Computed values

r2SCAN run on Ag (Fm-3m), (001) surface, 16.0 Å film finished: N(E) within ~0.2 eV of EF = 0.244 states/eV per atom